MgZnO2 [Pmmn] / r²SCAN / mean lattice thermal conductivity at 300 K 13.29 W/(m K) / mean lattice thermal conductivity at 300 K with a single isotope of each element 13.52 W/(m K)